Calculated properties

Formula	Space group	Case	Method	Remark	Result
α-WP₂	-	+1% equibiaxial strain in (010)	DFT (PBE)	-	DOS within ~0.2 eV of EF 0.275 states/eV per atom
Ta2NbN3	P-6	-0.5% biaxial strain in the (0001) plane	DFT (PBEsol)	-	DOS within ~0.2 eV of EF 0.104 states/eV per atom; strain energy per atom 1.313 meV per atom; avg. in-plane stress (+ = tension) -3.513 GPa
Bi2Pd	I4/mmm	-	MS2	-	DOS within ~0.2 eV of EF 0.436 states/eV per atom
RuCo₃Si₄	R3	-4.5% [11̄00] uniaxial strain, lateral dimensions fixed	DFT (PBEsol)	-	DOS within ~0.2 eV of EF 0.621 states/eV per atom; spin polarisation near the Fermi level -20.31 %; largest local magnetic moment (spin contribution) 0.209 μ_B; σ (uniaxial, tension positive) -20.45 GPa
Ba3CaP2O	P4/mmm	-	r2SCAN meta-GGA	-	DOS within ~0.2 eV of EF 0.134 states/eV per atom
Zr₂TiNiSi₄	Pm	-2% equibiaxial strain in (010)	DFT (PBEsol)	-	DOS within ~0.2 eV of EF 0.532 states/eV per atom; strain energy per atom 9.116 meV per atom; avg. in-plane stress (+ = tension) -4.497 GPa
PdNiGeSi	Pm	+0.8% uniaxial strain along [100]	optB86b-vdW	-	DOS within ~0.2 eV of EF 0.298 states/eV per atom
Sc2AgSnN4	P-6m2	-	DFT (PBEsol)	-	DOS within ~0.2 eV of EF 0.288 states/eV per atom
AuCuCd₂Pb₂	F222	+3% [001] uniaxial strain, lateral dimensions fixed	DFT (PBE)	-	DOS within ~0.2 eV of EF 0.354 states/eV per atom; strain energy per atom 3.395 meV per atom
ScBP₂	P3̄m1	[0001] axis strained uniaxially by -1.5%	r2SCAN meta-GGA	-	DOS within ~0.2 eV of EF 0.422 states/eV per atom
RhCu₃	Cmme	pressure: 2 GPa	DFT (PBEsol)	-	DOS within ~0.2 eV of EF 0.711 states/eV per atom
PtNiSi₂	P4mm	-	r2SCAN meta-GGA	-	DOS within ~0.2 eV of EF 0.236 states/eV per atom; average electron speed at the Fermi level 6.004 10⁵ m/s
Hg4CBr4	I4/mmm	-	DFT-LDA	doubtful	DOS within ~0.2 eV of EF 0.207 states/eV per atom
LaBi₂TiO₆	P3m1	-	LDA+U	-	DOS within ~0.2 eV of EF 0.431 states/eV per atom; spin polarisation near the Fermi level 75.38 %; largest local magnetic moment (spin contribution) 0.640 μ_B
TaPtS4	P2/m	at 2 GPa	PBE+D3(BJ)	-	DOS within ~0.2 eV of EF 0.569 states/eV per atom
ordered NiIn₀.₅Al₀.₅	P4/mmm	-	PW91	-	DOS within ~0.2 eV of EF 0.445 states/eV per atom; average electron speed at the Fermi level 6.992 10⁵ m/s